Crystal, Case, Theory, BEEF-vdW ensemble standard deviation of the CO adsorption energy [eV]
NaCl-type neptunium arsenide, (100) facet, the study of adsorption in BEEF-vdW (on RPBE's structures), 0.13